Simulation summary

compound; symmetry; case; theory; remark; result
orthorhombic Y2Fe4Si3Ge; Amm2, #38; -2.4% biaxial strain in the (001) plane; PBEsol+DMFT; -; "long-time d-shell moment in the paramagnet (maximum over sites) 0.422 μB; max. instantaneous d moment 1.732 μB; quasiparticle mass enhancement factor m*/mb 1.471"
1T-zirconium ditelluride; P-3m1, #164; -; LDA; -; V/N 28.2 Å³/atom
monoclinic CdGe2ZnO4; Pm, #6; -; SCAN+rVV10; -; conduction-band effective mass 0.60 mₑ
LaTiBiO6; P312; -; PBEsol; -; "single-crystal elastic constant C33 144.8 GPa; single-crystal elastic constant C44 52.55 GPa; Poisson's ratio νH in the Hill approximation 0.340; longitudinal wave velocity of the polycrystalline aggregate 5.445 km s⁻¹; transverse wave speed cT in a polycrystalline solid 2.680 km s⁻¹; Debye temperature ΘD from the average sound velocity 370.3 K"
tetragonal Mg2Y3Sc; P4/mmm, #123; -1.5% uniaxial strain along [100]; PET-OMAD-S (machine-learned potential); -; "strain energy per atom 0.343 meV per atom; uniaxial stress (tension positive) -0.194 GPa"
monoclinic PbGe2; C2/m, #12; -; MACE-MPA-0 (machine-learned potential); -; largest normal-mode wavenumber at the simulation cell's Brillouin-zone center 231.5 cm-1
tetragonal PtAu2Zn; P4mm, #99; on the lattice of NiAu2Zn; LDA; -; "average DOS within approximately ±0.2 eV of the Fermi level 0.266 states/eV per atom; mean magnitude of the group velocity on the Fermi surface 9.800 10⁵ m/s"
tetragonal MgAs2; I4_122, #98; -; PET-OMat-S+D3(BJ) (machine-learned potential); -; B0 40 GPa
LiCaCO3F; P-6m2; -; HSE06; -; calculated minimum direct band gap 5.635 eV
tetragonal LaMn2Ga2; I4/mmm, #139; -; MACE-MPA-0 (machine-learned potential); not the ground state; ΔEf -0.31 eV/atom
trigonal CuSnSb; P3m1, #156; -; WC; -; "average DOS within approximately ±0.2 eV of the Fermi level 0.417 states/eV per atom; mean magnitude of the group velocity on the Fermi surface 10.38 10⁵ m/s"
monoclinic Rb2HfCl2I4; C2/m, #12; +0.5% uniaxial strain along [100]; PBEsol; -; calculated bandgap 2.27 eV
trigonal PtSi4C4Sn; P3m1, #156; +1% biaxial strain in the (11-20) plane; TM; -; V/N 12.7 Å³/atom
trigonal Ti2SnSe6; P-3m1, #164; -; r2SCAN+rVV10+SOC; -; average DOS within approximately ±0.2 eV of the Fermi level 0.151 states/eV per atom
tetragonal Cs2AuH5; I4mm, #107; -; CAM-B3LYP; -; calculated bandgap 5.05 eV
tetragonal Mg2CdZnO4; P-4m2, #115; -0.5% uniaxial strain along [001]; PBEsol; -; calculated bandgap 1.32 eV